Computed values

rhombohedral SrBaO₂ (space group R3̄m); HSEsol; total magnetic moment per atom: 0.0 μB/atom
orthorhombic YAsTe (space group Pnma); r2SCAN+rVV10; total magnetic moment per atom: 0.0 μB/atom
orthorhombic Pt₂NiCs₂Se₄ (space group Fmmm); r2SCAN+rVV10; total magnetic moment per atom: 0.0 μB/atom
cubic Tc₂HfSb (space group Fm3̄m); r2SCAN+rVV10; total magnetic moment per atom: 0.0 μB/atom
tetragonal Ni₃K₂F₁₂ (space group P4̄m2); r2SCAN+U (remark: the magnetic order is undecided); total magnetic moment per atom: 0.2 μB/atom
orthorhombic cobalt arsenide (space group Pnma); r2SCAN meta-GGA; total magnetic moment per atom: 0.2 μB/atom
tetragonal Co₃La₂Si₃ (space group P4/nmm); r2SCAN meta-GGA; total magnetic moment per atom: 0.2 μB/atom
orthorhombic Be₂MgH₆ (space group Ibam); r2SCAN meta-GGA; total magnetic moment per atom: 0.0 μB/atom
monoclinic Y₅C₈Cl₂ (space group C2/m); GGA-PBE; total magnetic moment per atom: 0.0 μB/atom
triclinic Mo₄AgO₆F₁₄ (space group P1̄); r2SCAN meta-GGA; total magnetic moment per atom: 0.0 μB/atom
orthorhombic Ir₃Hf₃Ge₂ (space group Cmcm); r2SCAN meta-GGA; total magnetic moment per atom: 0.0 μB/atom
hexagonal boron oxyfluoride (space group P6₃/m); r2SCAN+rVV10; total magnetic moment per atom: 0.0 μB/atom
tetragonal Fe₂Pb₅O₇Cl₂ (space group I4/mmm); r2SCAN+U+rVV10; total magnetic moment per atom: 0.0 μB/atom
WBeB2 (space group Cmcm); r2SCAN meta-GGA; total magnetic moment per atom: 0.0 μB/atom
rhombohedral CrSr₂SbO₆ (space group R3̄); r2SCAN meta-GGA; total magnetic moment per atom: 0.0 μB/atom
Sr4Cu2S3 (space group P-3m1); r2SCAN meta-GGA; total magnetic moment per atom: 0.0 μB/atom